Simulation summary

| formula | symmetry | theory | result |
|---|---|---|---|
| tetragonal gallium orthovanadate | I4$_{1}$md | r2SCAN meta-GGA | r2SCAN-calculated ε$_{inf}$ 7.90 |
| orthorhombic tin(II) sulfate | Pnma | HSE06, of the electrons alone, at long wavelengths | birefringence magnitude 0.077; n 1.759 |
| Na3Sc(BO3)2 | Pnnm | GW (G0W0 from r2SCAN) | calculated band gap 5.97 eV |
| tetragonal Be$_{12}$Ru | I4/mmm | GGA-PBE | lowest plasma frequency ω$_{p}$ along any direction 4.18 eV; max. eigenvalue of the ω$_{p}$ tensor 4.48 eV; root-mean-square Fermi speed ⟨v_F²⟩^(1/2) 5.18 10⁵ m/s; resistivity scaling figure of merit ρ$_{0}$ × λ 15.2 10⁻¹⁶ Ω m²; best-axis ρλ product 14.7 10⁻¹⁶ Ω m²; (ρλ)_max (worst axis) 15.5 10⁻¹⁶ Ω m² |
| cubic Be$_{5}$Pd | F-43m | r2SCAN meta-GGA | current spin polarization (I$_{maj}$ − I$_{min}$)/(I$_{maj}$ + I$_{min}$) 0.0 %; lowest plasma frequency ω$_{p}$ along any direction 3.29 eV; max. eigenvalue of the ω$_{p}$ tensor 3.29 eV; resistivity scaling figure of merit ρ$_{0}$ × λ 24.2 10⁻¹⁶ Ω m²; best-axis ρλ product 24.2 10⁻¹⁶ Ω m²; (ρλ)_max (worst axis) 24.2 10⁻¹⁶ Ω m² |
| orthorhombic lead bromoiodide | Pnma | r2SCAN+rVV10 | minimum optical phonon frequency at q = 0 24 1/cm; wavenumber of the highest vibrational mode at the Brillouin zone center with TO–LO splitting 145 1/cm |
| Rb2ZrSF4 | Immm | r2SCAN+rVV10 | cell volume per atom 21.0 Å3/atom |
| TlCrSe2 | P-3m1 | r2SCAN+rVV10 | heat of formation -0.72 eV per atom |